DFT results

1. gas-phase reaction TiCl3(OCH2CF3) → TiCl3 + OCH2CF3: a collision-limit estimate on ωB97M(2)//PBE0-D3(BJ) (remark: not checked against measurements) log10 of an upper bound on the high-pressure rate constant in s⁻¹ (200 °C) -24.8, log10 of an upper bound on the high-pressure rate constant in s⁻¹ (300 °C) -17.2, log10 of an upper bound on the high-pressure rate constant in s⁻¹ (400 °C) -11.8
2. gas-phase reaction [W(OMe)5]2 → 2 W(OMe)5: a collision-limit estimate on ωB97M(2)//PBE0-D3(BJ) (remark: not checked against measurements; a ground state's spin is unsure) log10 of an upper bound on the high-pressure rate constant in s⁻¹ (200 °C) 3.2, log10 of an upper bound on the high-pressure rate constant in s⁻¹ (300 °C) 6.4, log10 of an upper bound on the high-pressure rate constant in s⁻¹ (400 °C) 8.6
3. gas-phase reaction AgCl(OH2) → AgCl + H2O: a collision-limit estimate on PBE0-D3(BJ) (remark: not checked against measurements) log10 of an upper bound on the high-pressure rate constant in s⁻¹ (200 °C) 8.4, log10 of an upper bound on the high-pressure rate constant in s⁻¹ (300 °C) 9.8, log10 of an upper bound on the high-pressure rate constant in s⁻¹ (400 °C) 10.7
4. gas-phase reaction BMe2(iBu) → BMe2 + iBu: a collision-limit estimate on ωB97M-V//PBE0-D3(BJ) (remark: not checked against measurements) log10 of an upper bound on the high-pressure rate constant in s⁻¹ (200 °C) -26.9, log10 of an upper bound on the high-pressure rate constant in s⁻¹ (300 °C) -18.7, log10 of an upper bound on the high-pressure rate constant in s⁻¹ (400 °C) -12.9
5. gas-phase reaction Sn(tBu)(NMe2)3 → Sn(tBu)(NMe2)2 + NMe2: a collision-limit estimate on r2SCAN-D4//PBE0-D3(BJ) (remark: not checked against measurements) log10 of an upper bound on the high-pressure rate constant in s⁻¹ (200 °C) -1.2, log10 of an upper bound on the high-pressure rate constant in s⁻¹ (300 °C) 2.6, log10 of an upper bound on the high-pressure rate constant in s⁻¹ (400 °C) 5.3
6. gas-phase reaction AlBr3(OH2) → AlBr3 + H2O: a collision-limit estimate on CCSD(T)//PBE0-D3(BJ) (remark: not checked against measurements) log10 of an upper bound on the high-pressure rate constant in s⁻¹ (200 °C) 5.2, log10 of an upper bound on the high-pressure rate constant in s⁻¹ (300 °C) 7.2, log10 of an upper bound on the high-pressure rate constant in s⁻¹ (400 °C) 8.5
7. the gas-phase reaction CH2F2 → CHF2 + H: a collision-limit estimate on ωB97M-V//PBE0-D3(BJ) (remark: not checked against measurements) log10 of an upper bound on the high-pressure rate constant in s⁻¹ (200 °C) -29.5, log10 of an upper bound on the high-pressure rate constant in s⁻¹ (300 °C) -21.3, log10 of an upper bound on the high-pressure rate constant in s⁻¹ (400 °C) -15.6
8. gas-phase reaction HfCl3(OEt) → HfCl2(OEt) + Cl: a collision-limit estimate on CCSD(T)//PBE0-D3(BJ) (remark: not checked against measurements) log10 of an upper bound on the high-pressure rate constant in s⁻¹ (200 °C) -38.6, log10 of an upper bound on the high-pressure rate constant in s⁻¹ (300 °C) -28.8, log10 of an upper bound on the high-pressure rate constant in s⁻¹ (400 °C) -21.9